Simulation summary

formula	space group	case	functional	remark	result	experiment
intermetallic Fe<sub>2</sub>Co<sub>3</sub>Ag<sub>3</sub>	P4mm	-	EAM (force field)	-	Voigt–Reuss–Hill shear modulus 49.08 GPa; Young's modulus (Voigt–Reuss–Hill average) 131.7 GPa; stiffness matrix element C11 195.5 GPa; stiffness matrix element C12 93.50 GPa; stiffness matrix element C13 126.9 GPa; stiffness matrix element C33 159.8 GPa	-
RuWCN	Pmn21	-	PET-MAD-S 1.6 (machine-learned potential)	-	Voigt–Reuss–Hill shear modulus 59.97 GPa; Young's modulus (Voigt–Reuss–Hill average) 167.6 GPa	-
ZnAg<sub>6</sub>Cl<sub>8</sub> (zinc silver chloride)	Fm-3m	-	PET-OMat-S (machine-learned potential)	-	Voigt–Reuss–Hill shear modulus 4.95 GPa; Young's modulus (Voigt–Reuss–Hill average) 14.18 GPa; stiffness matrix element C11 42.00 GPa; stiffness matrix element C12 32.69 GPa; stiffness matrix element C13 31.00 GPa; stiffness matrix element C33 43.37 GPa	-
Ti	Fm-3m	-	EAM (force field)	-	Voigt–Reuss–Hill shear modulus 34.01 GPa; Young's modulus (Voigt–Reuss–Hill average) 91.51 GPa; stiffness matrix element C11 119.9 GPa; stiffness matrix element C12 87.79 GPa; stiffness matrix element C44 55.97 GPa	Ti (P63/mmc): shear modulus 43.8 GPa (293 K); Ti (alpha, P63/mmc): Young's modulus 105 GPa (polycrystal)
K2TaVO6	Fm-3m	-	PET-OMAD-S (machine-learned potential)	-	Voigt–Reuss–Hill shear modulus 120.2 GPa; Young's modulus (Voigt–Reuss–Hill average) 296.7 GPa; stiffness matrix element C11 375.5 GPa; stiffness matrix element C12 91.82 GPa; stiffness matrix element C44 107.5 GPa; ν<sub>VRH</sub> 0.235	-
ordered In<sub>0.5</sub>Ga<sub>0.5</sub>N	P-4m2	-	PBEsol	-	Voigt–Reuss–Hill shear modulus 73.88 GPa; Young's modulus (Voigt–Reuss–Hill average) 191.8 GPa; stiffness matrix element C11 282.2 GPa; stiffness matrix element C12 60.49 GPa; stiffness matrix element C13 130.1 GPa	-
ordered CdS<sub>0.5</sub>Se<sub>0.5</sub>	R3m	-	Stillinger-Weber (force field)	-	Voigt–Reuss–Hill shear modulus 35.93 GPa; Young's modulus (Voigt–Reuss–Hill average) 89.13 GPa; stiffness matrix element C11 107.9 GPa; stiffness matrix element C12 33.72 GPa; stiffness matrix element C13 30.07 GPa; stiffness matrix element C33 111.6 GPa	-
Ca<sub>2</sub>MnZnO<sub>6</sub> (calcium manganese zinc oxide)	P4/mmm	-	PET-OMat-S (machine-learned potential)	-	Voigt–Reuss–Hill shear modulus 47.21 GPa; Young's modulus (Voigt–Reuss–Hill average) 125.4 GPa; stiffness matrix element C11 247.9 GPa; stiffness matrix element C12 66.77 GPa; stiffness matrix element C13 73.23 GPa; stiffness matrix element C33 180.9 GPa	-
Zr<sub>2</sub>CO	Imma	-	SevenNet-0 (machine-learned potential)	-	Voigt–Reuss–Hill shear modulus 84.80 GPa; Young's modulus (Voigt–Reuss–Hill average) 225.5 GPa; ω<sub>max</sub>(Γ) of the simulation cell 550.0 cm⁻¹; configurational energy (R-3m ordering taken as zero) 53.28 meV/atom	-
ordered CdS<sub>0.25</sub>Se<sub>0.25</sub>Te<sub>0.5</sub>	Pm	-	Stillinger-Weber (force field)	-	Voigt–Reuss–Hill shear modulus 25.29 GPa; Young's modulus (Voigt–Reuss–Hill average) 64.58 GPa; ν<sub>VRH</sub> 0.277; longitudinal acoustic velocity (polycrystalline average) 3.806 km/s; shear sound speed (polycrystalline) 2.114 km/s; θ<sub>D</sub>^el 225.8 K	-
Hg4Se3Te	P3m1	on the lattice of Cd4Se3Te	SevenNet-l3i5 (machine-learned potential)	-	Voigt–Reuss–Hill shear modulus 9.05 GPa; Young's modulus (Voigt–Reuss–Hill average) 25.43 GPa; stiffness matrix element C11 56.76 GPa; stiffness matrix element C12 41.86 GPa; stiffness matrix element C13 33.57 GPa; stiffness matrix element C33 66.37 GPa	-
intermetallic TiTaNbCo<sub>9</sub>	P4mm	-	MACE-MPA-0 (machine-learned potential)	-	Voigt–Reuss–Hill shear modulus 102.5 GPa; Young's modulus (Voigt–Reuss–Hill average) 265.6 GPa; stiffness matrix element C11 308.0 GPa; stiffness matrix element C12 171.9 GPa; stiffness matrix element C13 174.7 GPa; stiffness matrix element C33 289.1 GPa	-
B<sub>3</sub>N<sub>2</sub>P	Imm2	-	PET-OMAD-S (machine-learned potential)	-	Voigt–Reuss–Hill shear modulus 213.9 GPa; Young's modulus (Voigt–Reuss–Hill average) 505.6 GPa; ν<sub>VRH</sub> 0.182; Vickers hardness H<sub>V</sub> from an empirical formula 32.31 GPa; longitudinal acoustic velocity (polycrystalline average) 12.87 km/s; shear sound speed (polycrystalline) 8.029 km/s	-
intermetallic Cd<sub>2</sub>Au	I4/mcm	-	MACE-MPA-0 (machine-learned potential)	doubtful: the cell is unstable against strain in DFT	Voigt–Reuss–Hill shear modulus 6.74 GPa; Young's modulus (Voigt–Reuss–Hill average) 19.51 GPa; stiffness matrix element C11 66.66 GPa; stiffness matrix element C12 65.37 GPa; stiffness matrix element C13 46.39 GPa; stiffness matrix element C33 100.4 GPa	-
ordered Zr<sub>0.5</sub>Ti<sub>4.5</sub>Ge<sub>3</sub>	Amm2	-	PET-OMat-S (machine-learned potential)	-	Voigt–Reuss–Hill shear modulus 77.59 GPa; Young's modulus (Voigt–Reuss–Hill average) 192.6 GPa; ν<sub>VRH</sub> 0.241; longitudinal acoustic velocity (polycrystalline average) 6.156 km/s; shear sound speed (polycrystalline) 3.594 km/s; θ<sub>D</sub>^el 465.7 K	-
ScIn<sub>4</sub>AlN<sub>6</sub> (scandium indium aluminum nitride)	Cm	-	PET-MAD-S 1.6 (machine-learned potential)	-	Voigt–Reuss–Hill shear modulus 61.33 GPa; Young's modulus (Voigt–Reuss–Hill average) 161.2 GPa	-
ordered Cd<sub>0.5</sub>Zn<sub>0.5</sub>Al<sub>2</sub>O<sub>4</sub>	F-43m	-	MACE-MPA-0 (machine-learned potential)	-	Voigt–Reuss–Hill shear modulus 75.27 GPa; Young's modulus (Voigt–Reuss–Hill average) 197.5 GPa; stiffness matrix element C11 231.0 GPa; stiffness matrix element C12 146.6 GPa; stiffness matrix element C44 110.8 GPa; ν<sub>VRH</sub> 0.312	-
WZrSSe<sub>3</sub>	P3m1	-	GFN1-xTB (tight binding)	doubtful: it relaxed to a cell whose proportions differ from the given one's by over 8%	Voigt–Reuss–Hill shear modulus 21.02 GPa; Young's modulus (Voigt–Reuss–Hill average) 55.49 GPa; stiffness matrix element C11 130.5 GPa; stiffness matrix element C12 46.66 GPa; stiffness matrix element C13 16.22 GPa	-
Ga<sub>5</sub>AlPAs<sub>5</sub>	Pm	-	PET-OMat-S (machine-learned potential)	-	Voigt–Reuss–Hill shear modulus 40.12 GPa; Young's modulus (Voigt–Reuss–Hill average) 99.43 GPa; ν<sub>VRH</sub> 0.239; Vickers hardness H<sub>V</sub> from an empirical formula 6.058 GPa; longitudinal acoustic velocity (polycrystalline average) 5.017 km/s; shear sound speed (polycrystalline) 2.938 km/s	-
intermetallic Fe<sub>13</sub>Mn<sub>3</sub>	P4/mmm	-	MEAM (force field)	-	Voigt–Reuss–Hill shear modulus 82.28 GPa; Young's modulus (Voigt–Reuss–Hill average) 211.7 GPa; stiffness matrix element C11 233.7 GPa; stiffness matrix element C12 129.7 GPa; stiffness matrix element C13 132.9 GPa; stiffness matrix element C33 229.8 GPa	-
GaAlPSb	R3m	-	MACE-MPA-0 (machine-learned potential)	-	Voigt–Reuss–Hill shear modulus 29.60 GPa; Young's modulus (Voigt–Reuss–Hill average) 77.14 GPa; stiffness matrix element C11 108.9 GPa; stiffness matrix element C12 45.39 GPa; stiffness matrix element C13 39.59 GPa; stiffness matrix element C33 120.0 GPa	-
ordered Sn<sub>0.5</sub>Ge<sub>0.25</sub>Si<sub>0.25</sub>O<sub>2</sub>	P-4m2	-	rigid-ion Morse (force field)	-	Voigt–Reuss–Hill shear modulus 21.71 GPa; Young's modulus (Voigt–Reuss–Hill average) 60.54 GPa; stiffness matrix element C11 133.3 GPa; stiffness matrix element C12 64.03 GPa; stiffness matrix element C13 87.72 GPa; stiffness matrix element C33 110.5 GPa	-
intermetallic NiCuAl<sub>2</sub>	P2/m	-	EAM (force field)	doubtful: it relaxed to a cell whose proportions differ from the given one's by over 8%	Voigt–Reuss–Hill shear modulus 29.47 GPa; Young's modulus (Voigt–Reuss–Hill average) 79.24 GPa; ν<sub>VRH</sub> 0.344; longitudinal acoustic velocity (polycrystalline average) 4.902 km/s; shear sound speed (polycrystalline) 2.389 km/s; θ<sub>D</sub>^el 330.3 K	-
ordered KTa<sub>0.5</sub>Nb<sub>0.5</sub>S<sub>3</sub>	P4/mmm	-	LDA	-	Voigt–Reuss–Hill shear modulus 44.33 GPa; Young's modulus (Voigt–Reuss–Hill average) 114.7 GPa; stiffness matrix element C11 192.2 GPa; stiffness matrix element C12 42.98 GPa; stiffness matrix element C13 42.98 GPa; stiffness matrix element C33 191.8 GPa	-